First-principles data

ordered Hf<sub>0.75</sub>Zr<sub>0.25</sub>C (space group Pm-3m), neutral point defect V<sub>Zr</sub>, cell size N<sub>atoms</sub> = 32 by HSE06 (remark: doubtful: the cell's symmetry or starting geometry may have kept it from a lower structure) -> density of states within about 0.4 eV of the Fermi level 0.188 states/eV per atom
B$_4$Co$_2$NiPt (space group Cm) by GGA-PBEsol -> density of states within about 0.4 eV of the Fermi level 0.436 states/eV per atom, shear modulus (Hill average) 109.0 GPa, Young's modulus (Hill average) 292.1 GPa, highest zone-centre vibration of the computed cell 790.1 cm⁻¹, Poisson's ratio (Hill average) 0.339, longitudinal speed of sound in a polycrystal 6.629 km/s